DFT results

rVV10 run on C4H12F4O2Se2Sn2 (P-1), P = 1.5 GPa finished: lowest optical phonon frequency at Γ (imaginary shown as negative) = 59.71 1/cm
PET-OMat-S (machine-learned potential) run on Co4PtAl3 (P4mm) finished: lowest optical phonon frequency at Γ (imaginary shown as negative) = 89.10 1/cm
DFT-PBEsol run on CsBe4As3 (P4/mmm) finished: lowest optical phonon frequency at Γ (imaginary shown as negative) = 61.03 1/cm
PET-OMat-S (machine-learned potential) run on Nb3Ru4Ti (I4/mmm) finished: lowest optical phonon frequency at Γ (imaginary shown as negative) = 100.5 1/cm
DFT-PBEsol run on Nb2MoAl7Co (Cm) finished: lowest optical phonon frequency at Γ (imaginary shown as negative) = 102.6 1/cm
DFT-HSE06 run on Zr3C2 (P4/mbm) finished: lowest optical phonon frequency at Γ (imaginary shown as negative) = 151.6 1/cm
PET-MAD-S 1.6 (machine-learned potential) run on Hf2TiN (Cmmm) finished: lowest optical phonon frequency at Γ (imaginary shown as negative) = 115.2 1/cm
SevenNet-l3i5+D3(BJ) (machine-learned potential) run on MgHg4Zn2S7 (Imm2) finished: lowest optical phonon frequency at Γ (imaginary shown as negative) = 16.69 1/cm
MACE-MPA-0 (machine-learned potential) run on MnFe4Co2Pt (I4/mmm) finished: lowest optical phonon frequency at Γ (imaginary shown as negative) = 24.23 1/cm
MACE-MPA-0 (machine-learned potential) run on In3SiCP2N (Pm) finished: lowest optical phonon frequency at Γ (imaginary shown as negative) = 60.37 1/cm
EAM (force field) run on Ta6W5Co (Immm) finished: lowest optical phonon frequency at Γ (imaginary shown as negative) = 64.40 1/cm
PET-MAD-S 1.6 (machine-learned potential) run on Zr12In2BiPb (Fm-3) finished: lowest optical phonon frequency at Γ (imaginary shown as negative) = 84.05 1/cm
PET-MAD-S 1.6 (machine-learned potential) run on Ni3AuSe (Pm-3m) finished: lowest optical phonon frequency at Γ (imaginary shown as negative) = -138.5 1/cm
PET-MAD-S 1.6 (machine-learned potential) run on Hf2Au2Al3Ga (Fmmm) finished: lowest optical phonon frequency at Γ (imaginary shown as negative) = 65.88 1/cm
MACE-MPA-0 (machine-learned potential) run on Pt3BiSb2 (Cmcm) finished: lowest optical phonon frequency at Γ (imaginary shown as negative) = 45.97 1/cm
PET-OMat-S+D3(BJ) (machine-learned potential) run on Cs2CeCl6 (Fm-3m) finished: lowest optical phonon frequency at Γ (imaginary shown as negative) = 29.61 1/cm